* ScInN2 (R-3m): GGA-PBEsol harmonic mean of the directional hole effective masses 0.402 m₀, polycrystalline shear modulus in the Voigt-Reuss-Hill approximation 110.2 GPa, Young's modulus (Voigt–Reuss–Hill average) 278.5 GPa, single-crystal elastic constant C11 384.6 GPa, single-crystal elastic constant C12 114.1 GPa
* indium telluride InTe (R3m, No. 160), 2D slab, layer count 3: PBE+D3(BJ) harmonic mean of the directional hole effective masses 0.902 m₀